Calculated properties

- Ti (P63/mmc), N migration by the interstitial mechanism, at the highest saddle for diffusion in three dimensions, N next to 6 Ti: r²SCAN lower N vibrational frequency ħω normal to the jump path in a rigid host lattice 44 meV, higher vibrational energy ħω of N perpendicular to the migration path (host atoms fixed) 73 meV